DFT results

According to r²SCAN+rVV10, Ba3ReN4I (P21/m) (temperature: 300) has a relative weight of four-phonon processes in the scattering of heat-conducting phonons at room temperature (r2SCAN Boltzmann transport) of 12 % and a Λ at κ_cum/κL = 0.5 (r2SCAN phonon BTE, 300 K) of 13.9 nm.
According to r2SCAN, Pd₂AlGe (Fm3̄m) has a volume per atom of 14.7 Å³ per atom.
According to r²SCAN+rVV10, PdBr₄Cl₂ (Immm) has an electric field gradient Vzz at the Br site of 105.88 10²¹ V/m², a field-gradient asymmetry (Vxx − Vyy)/Vzz at the Br nucleus of 0.01, a nuclear quadrupole resonance frequency of ⁷⁹Br of 395.15 MHz and a ⁷⁹Br nuclear quadrupole coupling constant of 790.29 MHz.
At the r2SCAN level, LiPdCuAs (F4̄3m) shows a ρ_calc of 7.70 g/cm^3, a cohesive energy Ec of 3.46 eV/atom and a density of states at the Fermi energy of 0.317 per eV per atom.
According to r²SCAN, of the electrons alone, at long wavelengths, Zn2MoO4F2 (C2) has a Δn of 0.314 and a refr. index of 2.116.
At the r²SCAN+rVV10 level, Mn₂I₃Br (P3m1) shows a me* of 1.35 m_e.
According to r²SCAN+rVV10, CdInAlTe₄ (I4̄) has an enthalpy of formation of -0.51 eV/atom.
At the r2SCAN level, NaPd2 (P63/mmc) shows a net spin moment of 0.00 μB per atom.
At the r2SCAN level, CsKSn₂O₃ (Cm) shows a volume per atom of 23.9 Å³ per atom.
At the r2SCAN level, CoScO₃ (R3c) (remark: without LO-TO splitting) shows a highest phonon wavenumber at q = 0 (without LO–TO splitting) of 646 1/cm.
At the r2SCAN level, CaPd₂Ge₂ (I4/mmm) shows a ρ_calc of 7.05 g/cm^3, a formation energy ΔEcp relative to the most competing phases of -29 meV atom⁻¹, a cohesive energy Ec of 4.34 eV/atom and a density of states at the Fermi energy of 0.50 per eV per atom.
At the r²SCAN, of the electrons alone, at long wavelengths level, Na₂TeO₃ (Cc) shows a refr. index of 1.809 and a Δn of 0.108.
According to the Bethe-Salpeter equation (on r²SCAN's bands), CaSiN₂ (Cc) (gap: G0W0) has a S1 exciton binding energy (BSE) of 0.632 eV, an energy separation from S1 to the first bright excitonic state of 75 meV, an energy of the first non-dark singlet exciton relative to the lowest singlet of 0.000 meV, a total oscillator strength per unit volume of the lowest-energy bright exciton of 0.65 per nm³, a polarization-maximized oscillator strength of the lowest bright excitonic transition of 1.9 per nm³ and a singlet–triplet exchange splitting of the lowest exciton of 121.2 meV.
At the HSE06 level, CsLa₅Te₈ (C2/m) shows a calculated VBM–CBM gap of 1.87 eV.
At the r2SCAN level, BaZnSi₂O₆ (C2/c) shows a me* of 0.42 m_e.
According to r2SCAN, RbOH (Cmc2₁) has a net spin moment of 0.00 μB per atom.
According to HSE06, Rb₂ZnSiTe₄ (I4̄2m) has a calculated Eg^dir of 2.07 eV.
At the r²SCAN+rVV10 level, Zn₂PF (P2₁) shows a net spin moment of 0.00 μB per atom.
At the r2SCAN level, NaLiCrO4 (Cmcm) shows a calculated VBM–CBM gap of 2.97 eV.
According to r2SCAN, LaAcAl₂O₆ (P4/mmm) has a formation energy ΔEcp relative to the most competing phases of 5 meV atom⁻¹.
According to r²SCAN+rVV10, Ca₃Ga₂N₄ (C2/c) has a volume per atom of 13.5 Å³ per atom.
According to HSE06, In₂TeSeCl₂ (Cm) has a calculated VBM–CBM gap of 2.27 eV.
According to r2SCAN, Rb2Ti6O13 (C2/m) has a ρ_calc of 3.40 g/cm^3, a formation energy ΔEcp relative to the most competing phases of 27 meV atom⁻¹ and a cohesive energy Ec of 6.33 eV/atom.
At the PBE level, Ti₆Ru₅Cu₃ (P4/mmm) shows a net spin moment of 0.00 μB per atom.
At the r²SCAN+rVV10 level, Ac₂Ni₂Cl (P6̄m2) shows an enthalpy of formation of -0.96 eV/atom.
At the r2SCAN level, La2AlO3N (I4mm) shows a static dielectric constant κ of 32.1.
At the r²SCAN+rVV10 level, BaGaGeH (P3m1) shows an enthalpy of formation of -0.64 eV/atom.
At the a learned potential, harmonic, on a structure that the potential relaxed and DFT didn't level, LaTc2Ga2B (P4/mmm) (at: A) shows a MLIP-predicted lowest ω_opt(Γ) (< 0 if imaginary) of 118 1/cm, a ML-potential frequency of the top Gamma-point phonon excluding the LO shift of 613 1/cm, a lowest cell-doubling zone-boundary phonon frequency (MLIP, imaginary modes shown as negative) of 76 1/cm, a largest imaginary phonon frequency from a machine-learning potential (given as negative, 0 if none) of 0 1/cm, a highest phonon frequency from a machine-learned interatomic potential of 696 1/cm and an average vibrational frequency calculated with a machine-learned force field of 233 1/cm.
At the r²SCAN, of the electrons alone, at long wavelengths level, BaAlF₅ (P2₁2₁2₁) shows a refr. index of 1.488 and a Δn of 0.015.
According to r2SCAN, TaRuGe (Pnma) has a ρ_calc of 12.82 g/cm^3, a formation energy ΔEcp relative to the most competing phases of 48 meV atom⁻¹, a cohesive energy Ec of 6.42 eV/atom and a density of states at the Fermi energy of 0.67 per eV per atom.
According to r²SCAN, from the optical spectrum, LiSbTe (F-43m) (wavelength: 250, thickness: 10) has an intraband plasma frequency of 9.99 eV.
According to r²SCAN+rVV10, Lu₂Mg₂Ir (I4/mmm) has an intraband plasma frequency maximised over crystal directions of 4.59 eV and a ħω_p,max − ħω_p,min of 0.76 eV.